Computed values

AgLiPd2Zr2 (Amm2, no. 38)
functional: SG4
remark: doubtful: the cell and its end members may not have kept one structure
energy of mixing from ZrPdAg and ZrPdLi in the I4mm structure: -17.57 meV/atom